Simulation summary

crystal	space group	method	result
Sc2GeP	Cmcm, No. 63	r2SCAN	average Sc Bader charge 1.60 e; average Ge Bader charge -1.36 e; average P Bader charge -1.84 e
Ba6Ge2N	P2_1/c, No. 14	r2SCAN	average Ba Bader charge 1.09 e; average Ge Bader charge -2.17 e; average N Bader charge -1.84 e
Ti4AlSnN2	P-6m2, No. 187	r2SCAN	average Ti Bader charge 1.39 e; average Al Bader charge -0.84 e; average Sn Bader charge -0.91 e; average N Bader charge -1.91 e
La2Ni3Ga	P63/mmc	r2SCAN	average La Bader charge 1.43 e; average Ni Bader charge -0.78 e; average Ga Bader charge -0.53 e
ScZr3P4	P2/c	r2SCAN	average Sc Bader charge 1.66 e; average Zr Bader charge 1.77 e; average P Bader charge -1.74 e
Li3Y3ZrO8	C222, No. 21	r2SCAN	average Li Bader charge 0.90 e; average Y Bader charge 2.20 e; average Zr Bader charge 2.64 e; average O Bader charge -1.49 e
Ce4ThO9	I-4, No. 82	r2SCAN+U	average Ce Bader charge 2.29 e; average Th Bader charge 2.76 e; average O Bader charge -1.33 e
ordered Zr3In0.5Al0.5	Pm-3, No. 200	r2SCAN	average Zr Bader charge 0.51 e; average In Bader charge -1.62 e; average Al Bader charge -1.42 e